First-principles data

diamond cubic Si [Fd-3m], Ga on Si's site next to interstitial Ni, charge 0, spin 1/2, about Cs symmetry, nucleus: Si with 1 Ni at 2.31 Å and 4 Si at 2.35 to 2.46 Å, 2.31 Å from the atom with the most spin | DD-PBE0 on HSE06 geometries | net spin on the atom (in its Voronoi cell) 0.063 electrons
monoclinic HfO2 [P21/c], Sc on Hf's site next to a vacancy of O, charge 0, spin 1/2, on the O site with 3 Hf at a mean 2.08 Å, about C1 symmetry, nucleus: Sc with 6 O at 2.05 to 2.23 Å, part of the defect, 4.1 Å from the atom with the most spin | HSE06 | net spin on the atom (in its Voronoi cell) 0.154 electrons | net s spin on the atom (in its PAW sphere) 0.006 electrons | net p spin on the atom (in its PAW sphere) 0.009 electrons | net d spin on the atom (in its PAW sphere) 0.054 electrons
4H-SiC [P63mc], Ti on Si's site next to interstitial C, 4H polytype, charge -1, spin 1/2, on the quasi-cubic site of Si, about Cs symmetry, nucleus: Si with 4 C at 1.71 to 1.87 Å, 1.71 Å from the atom with the most spin | HSE06 | net spin on the atom (in its Voronoi cell) 0.009 electrons | net s spin on the atom (in its PAW sphere) -0.003 electrons | net p spin on the atom (in its PAW sphere) -0.008 electrons | net d spin on the atom (in its PAW sphere) 0.012 electrons
HfZrO4 [Pc], C on O's site next to Y on Hf's site, polar orthorhombic phase, Hf and Zr in alternate (001) planes, charge 0, spin 1/2, on the O site with 2 Hf and 2 Zr at a mean 2.19 Å, about C1 symmetry, nucleus: Zr with 7 O at 1.99 to 2.28 Å, 4.54 Å from the atom with the most spin | PBEsol on HSE06 geometries (remark: this charge is never the stable one) | net spin on the atom (in its Voronoi cell) 0.006 electrons
monoclinic zirconium dioxide, Os_{Zr}, charge 0, spin 1, about C1 symmetry, nucleus: Os with 6 O at 1.92 to 2.15 Å, part of the defect and with the most spin | HSE06 | net spin on the atom (in its Voronoi cell) 1.526 electrons | net s spin on the atom (in its PAW sphere) 0.080 electrons | net p spin on the atom (in its PAW sphere) 0.013 electrons | net d spin on the atom (in its PAW sphere) 1.507 electrons | net f spin on the atom (in its PAW sphere) -0.008 electrons
hexagonal lanthana, Zr_{La}-N_{O} pair, charge +1, spin 1/2, on the O site with 6 La at a mean 2.73 Å, about C1 symmetry, nucleus: La with 6 O at 2.35 to 2.72 Å and 1 N at 2.76 Å, 2.76 Å from the atom with the most spin | PBEsol on HSE06 geometries (remark: this charge is never the stable one) | net spin on the atom (in its Voronoi cell) -0.002 electrons
rutile tin dioxide [P4₂/mnm, No. 136], Ir_{Sn}, charge +2, spin 1/2, about D2h symmetry, nucleus: Sn with 6 O at 2.05 to 2.08 Å, 5.87 Å from the atom with the most spin, mean of 4 alike | DD-PBE0 on HSE06 geometries | net spin on the atom (in its Voronoi cell) 0.000 electrons
3C-gallium phosphide, V_{Ga}-N_{P} pair, charge -2, spin 1/2, about C1 symmetry, nucleus: P with 4 Ga at 2.36 to 2.41 Å, 7.45 Å from the atom with the most spin | PBEsol on HSE06 geometries | net spin on the atom (in its Voronoi cell) 0.035 electrons